Calculated properties

At the r2SCAN+U shifted to the HSE06 gap level, NaBa3MoO6 (space group C2/c) shows a n∞ of 2.10, a high-frequency dielectric constant ε∞ of 4.42, a refractive index at 589 nm of 1.95, a static electronic birefringence of 0.042, a birefringence at 589 nm of 0.275 and a direct absorption onset at α = 1 μm⁻¹ of 1.80 eV.

According to r2SCAN+U+rVV10 shifted to the HSE06 gap, Cs2MnCl2F2 (space group I4/mmm) has a n∞ of 1.65, a high-frequency dielectric constant ε∞ of 2.72, a refractive index at 589 nm of 1.67, a static electronic birefringence of 0.030, a birefringence at 589 nm of 0.032 and an Abbe number of 55.

According to r2SCAN+rVV10 shifted to the HSE06 gap, KNBr (space group C2/m) has a n∞ of 1.55, a high-frequency dielectric constant ε∞ of 2.41, a refractive index at 589 nm of 1.57, a static electronic birefringence of 0.057, a birefringence at 589 nm of 0.059 and an Abbe number of 36.

According to r2SCAN shifted to the HSE06 gap, Ca2InSbO6 (space group P21/c) has a n∞ of 1.91, a high-frequency dielectric constant ε∞ of 3.67, a refractive index at 589 nm of 1.95, a static electronic birefringence of 0.012, a birefringence at 589 nm of 0.012 and an Abbe number of 35.

According to r2SCAN shifted to the HSE06 gap, Cs3K2TlF6 (space group C2/m) has a n∞ of 1.58, a high-frequency dielectric constant ε∞ of 2.50, a refractive index at 589 nm of 1.60, a static electronic birefringence of 0.006, a birefringence at 589 nm of 0.007 and an Abbe number of 44.

At the r2SCAN+U+rVV10 shifted to the HSE06 gap level, Pb2Mn3O8 (space group C2/m) shows a n∞ of 2.51, a high-frequency dielectric constant ε∞ of 6.28, a refractive index at 589 nm of 2.75, a static electronic birefringence of 0.090, a birefringence at 589 nm of 0.102 and a direct absorption onset at α = 1 μm⁻¹ of 2.32 eV.

According to r2SCAN shifted to the HSE06 gap + SOC, orthorhombic BiSbSe3 (space group Pnma) has a n∞ of 4.10, a high-frequency dielectric constant ε∞ of 16.8, a refractive index at 589 nm of 4.79, a static electronic birefringence of 0.685, a birefringence at 589 nm of 0.626 and a direct absorption onset at α = 1 μm⁻¹ of 1.05 eV.

According to r2SCAN+rVV10 shifted to the HSE06 gap, C12H24Si3 (space group Fdd2) has a n∞ of 1.61, a high-frequency dielectric constant ε∞ of 2.60, a refractive index at 589 nm of 1.64, a static electronic birefringence of 0.048, a birefringence at 589 nm of 0.054 and an Abbe number of 37.

According to r2SCAN shifted to the HSE06 gap + SOC, Tl5AtCl4 (space group C2/m) has a n∞ of 2.34, a high-frequency dielectric constant ε∞ of 5.49, a refractive index at 589 nm of 2.62, a static electronic birefringence of 0.011, a birefringence at 589 nm of 0.012 and a direct absorption onset at α = 1 μm⁻¹ of 2.31 eV.

According to r2SCAN+rVV10 shifted to the HSE06 gap, NH4AsO2 (space group P21/c) has a n∞ of 1.78, a high-frequency dielectric constant ε∞ of 3.16, a refractive index at 589 nm of 1.81, a static electronic birefringence of 0.107, a birefringence at 589 nm of 0.120 and an Abbe number of 33.

According to r2SCAN shifted to the HSE06 gap, Na3Sc2TiS6 (space group C2/m) has a n∞ of 2.33, a high-frequency dielectric constant ε∞ of 5.43, a refractive index at 589 nm of 2.53, a static electronic birefringence of 0.208, a birefringence at 589 nm of 0.307 and a direct absorption onset at α = 1 μm⁻¹ of 2.11 eV.

At the r2SCAN shifted to the HSE06 gap level, KCu(SO4)2 (space group P-1) shows a n∞ of 2.09, a high-frequency dielectric constant ε∞ of 4.38, a refractive index at 589 nm of 2.91, a static electronic birefringence of 0.737, a birefringence at 589 nm of 1.989 and a direct absorption onset at α = 1 μm⁻¹ of 2.15 eV.

At the r2SCAN+rVV10 shifted to the HSE06 gap level, Ca3P2 (space group C2/m) shows a n∞ of 2.54, a high-frequency dielectric constant ε∞ of 6.44, a refractive index at 589 nm of 2.85, a static electronic birefringence of 0.062, a birefringence at 589 nm of 0.089 and a direct absorption onset at α = 1 μm⁻¹ of 2.71 eV.

According to r2SCAN+rVV10 shifted to the HSE06 gap, KCmSiSe4 (space group P21) has a n∞ of 2.36, a high-frequency dielectric constant ε∞ of 5.55, a refractive index at 589 nm of 2.49, a static electronic birefringence of 0.114, a birefringence at 589 nm of 0.152 and an Abbe number of 13.

According to r2SCAN shifted to the HSE06 gap, CeGdO2S (space group P3m1) has a n∞ of 2.15, a high-frequency dielectric constant ε∞ of 4.61, a refractive index at 589 nm of 2.24, a static electronic birefringence of 0.013, a birefringence at 589 nm of 0.040 and an Abbe number of 9.4.

According to r2SCAN shifted to the HSE06 gap, Ra(OH)Cl (space group Pnma) has a n∞ of 1.76, a high-frequency dielectric constant ε∞ of 3.10, a refractive index at 589 nm of 1.78, a static electronic birefringence of 0.006, a birefringence at 589 nm of 0.006 and an Abbe number of 52.

According to r2SCAN shifted to the HSE06 gap, Nd2Si2O7 (space group P21/c) has a n∞ of 1.81, a high-frequency dielectric constant ε∞ of 3.28, a refractive index at 589 nm of 1.83, a static electronic birefringence of 0.027, a birefringence at 589 nm of 0.028 and an Abbe number of 60.

At the r2SCAN+rVV10 shifted to the HSE06 gap level, Fr4HBr3 (space group Cmmm) shows a n∞ of 1.68, a high-frequency dielectric constant ε∞ of 2.81, a refractive index at 589 nm of 1.71, a static electronic birefringence of 0.002, a birefringence at 589 nm of 0.003 and an Abbe number of 26.

According to r2SCAN shifted to the HSE06 gap, BaPbCd2F8 (space group I-4m2) has a n∞ of 1.65, a high-frequency dielectric constant ε∞ of 2.73, a refractive index at 589 nm of 1.67, a static electronic birefringence of 0.007, a birefringence at 589 nm of 0.008 and an Abbe number of 47.

According to r2SCAN shifted to the HSE06 gap, K3VO(CO3)(O2)2 (space group Cm) has a n∞ of 1.68, a high-frequency dielectric constant ε∞ of 2.82, a refractive index at 589 nm of 1.71, a static electronic birefringence of 0.035, a birefringence at 589 nm of 0.041 and an Abbe number of 33.

According to r2SCAN+rVV10 shifted to the HSE06 gap, C20H28N6O6S2 (space group P-1) has a n∞ of 1.73, a high-frequency dielectric constant ε∞ of 2.99, a refractive index at 589 nm of 1.78, a static electronic birefringence of 0.273, a birefringence at 589 nm of 0.328 and an Abbe number of 20.

According to r2SCAN+rVV10 shifted to the HSE06 gap, RbAtCl4 (space group I4/mcm) has a n∞ of 1.91, a high-frequency dielectric constant ε∞ of 3.66, a refractive index at 589 nm of 1.99, a static electronic birefringence of 0.214, a birefringence at 589 nm of 0.251 and an Abbe number of 15.

At the r2SCAN+rVV10 shifted to the HSE06 gap level, Cs2AgRuCl6 (space group Fm-3m) shows a n∞ of 2.03, a high-frequency dielectric constant ε∞ of 4.10, a refractive index at 589 nm of 2.21, a direct absorption onset at α = 1 μm⁻¹ of 2.10 eV, a calculated optical absorption onset relative to Eg of 0.00 eV and a direct absorption onset at α = 10 μm⁻¹ of 4.16 eV.

According to r2SCAN shifted to the HSE06 gap + SOC, SrAg2PbCl6 (space group R-3) has a n∞ of 1.88, a high-frequency dielectric constant ε∞ of 3.54, a refractive index at 589 nm of 1.94, a static electronic birefringence of 0.031, a birefringence at 589 nm of 0.037 and an Abbe number of 22.